compound & symmetry & case & observed & method & remark & result \\
\hline
La$_{15}$Mo$_{8}$SbO$_{48}$ & Cm & - & - & HSE06 hybrid DFT & - & calculated electronic band gap E$_{g}$ with SOC included 3.98 eV; crystal density 5.38 g cm⁻³; E$_{compound}$ − E$_{competing}$ phases 70 meV per atom \\
Y$_{2}$AuSe & Cmcm & - & - & r2SCAN meta-GGA & - & rigidity modulus 39 GPa; Young's modulus (Y) 101 GPa \\
LaCu2Bi2 & P4/nmm & no spin & - & r2SCAN+rVV10 & - & E$_{form}$ -0.36 eV per atom \\
ZnBeTe$_{2}$ & P-4m2 & - & - & r2SCAN+rVV10 & - & incompressibility 57 GPa \\
MgTiN2 & P63/mmc & - & - & HSE06 hybrid DFT & - & calculated E$_{g}$^dir 2.04 eV \\
Ta$_{2}$Re$_{3}$Mn & P6$_{3}$/mmc & - & - & r2SCAN meta-GGA & - & crystal density 17.16 g cm⁻³; E$_{compound}$ − E$_{competing}$ phases 147 meV per atom; crystal binding energy relative to isolated atoms 7.16 eV per atom; DOS at the Fermi level 0.82 per eV per atom \\
Mn$_{4}$Fe$_{3}$Al & Cm & (100) surface & - & r2SCAN meta-GGA & - & γ$_{surf}$ 2.00 J/m² \\
LiInSnSe4 & I-4 & (100) surface & - & HSE06, as a correction to r2SCAN+rVV10 & about 0.4 eV less on a face of like energy & HSE06-calculated ionization energy (IE) 7.04 eV; HSE06 electron affinity 4.74 eV \\
Zr$_{5}$FeSb$_{3}$ & P6$_{3}$/mcm & - & - & r2SCAN meta-GGA & - & net spin moment 0.00 μB per atom \\
HgTeO$_{3}$ & P-1 & (011) surface & - & r2SCAN meta-GGA & - & γ$_{surf}$ 0.23 J/m² \\
AlSb & F-43m & - & band gap = 1.63 eV (300 K) & HISS & - & calculated bandgap energy E$_{g}$ from HISS 1.98 eV; calculated E$_{g}$^dir − E$_{g}$ (HISS) 0.67 eV \\
SnAgLa3S7 & P6_3 & - & - & HSE06 hybrid DFT & - & net spin moment 0.00 μB per atom \\
Y15TiGe16O56 & Cm & - & - & r2SCAN meta-GGA & the magnetic order is undecided & net spin moment 0.01 μB per atom \\
Cu$_{2}$SnSeS$_{2}$ & Cmc2$_{1}$ & - & - & r2SCAN+rVV10 & - & volume per atom 20.7 Å^3/atom \\
Li$_{2}$CaGeSe$_{4}$ & I-42m & - & - & HSE06+D3 & - & calculated bandgap energy 2.03 eV \\
ScRu$_{2}$Si & Fm-3m & - & - & r2SCAN meta-GGA & - & volume per atom 14.1 Å^3/atom \\
Ba$_{4}$MnRe$_{2}$O$_{12}$ & R-3m & - & - & r2SCAN meta-GGA & - & rigidity modulus 50 GPa; Young's modulus (Y) 130 GPa \\
Mg$_{7}$HgIn$_{8}$Se$_{16}$S$_{4}$ & P3m1 & - & - & HSE06+D3 & - & calculated electronic band gap E$_{g}$ with SOC included 1.41 eV; crystal density 5.14 g cm⁻³; E$_{compound}$ − E$_{competing}$ phases 58 meV per atom \\
Pd$_{2}$GaTe & Pmc2$_{1}$ & - & - & r2SCAN meta-GGA & - & crystal density 9.04 g cm⁻³; E$_{compound}$ − E$_{competing}$ phases 111 meV per atom; crystal binding energy relative to isolated atoms 3.75 eV per atom; DOS at the Fermi level 0.43 per eV per atom \\
Ca3HgTi8F40 & Cm & - & - & PBE0 & - & calculated bandgap energy 7.18 eV \\
Sc$_{17}$B$_{36}$Te & R-3m & - & - & r2SCAN meta-GGA & - & crystal density 3.89 g cm⁻³; E$_{compound}$ − E$_{competing}$ phases 79 meV per atom; crystal binding energy relative to isolated atoms 6.22 eV per atom; DOS at the Fermi level 0.23 per eV per atom \\
Be$_{2}$TeSe & P-4m2 & - & - & r2SCAN+rVV10 & - & E$_{form}$ -0.66 eV per atom \\
SrBi$_{16}$Ni$_{7}$O$_{48}$ & C2/m & - & - & r2SCAN+U & - & incompressibility 144 GPa \\
AgAu$_{5}$Si & P4/mmm & (112) surface & - & r2SCAN meta-GGA & - & work function 5.04 eV \\